{"formula": "vacant O site near the boundary between non-crystalline Al₂O₃ and non-crystalline InGaZnO₄", "case": "2.0 Å deep in the a-Al₂O₃ layer measured from interface 1, bonded to 2 Al and 1 In", "xc": "TASK", "remark": "one site in one model; a metastable level in HSE06; the same calculation in HSE06 missed its lab check", "thermodynamic transition level ε(+1/0) relative to the valence band maximum of amorphous InGaZnO₄ [eV]": 1.55}
{"formula": "Ga vacancy near the interface of amorphous SiO2 on amorphous InGaZnO4 (model 2)", "case": "z = 2.4 Å into amorphous InGaZnO₄, with z = 0 at interface 1", "xc": "HISS", "remark": "one site in one model; the defect moves or rebonds away from this site; includes a wider rearrangement of the stack; the same calculation in HSE06 missed its lab check", "thermodynamic transition level ε(+1/-1) relative to the valence band maximum of amorphous InGaZnO₄ [eV]": 2.34, "thermodynamic transition level ε(-1/-3) relative to the valence band maximum of amorphous InGaZnO₄ [eV]": 2.40}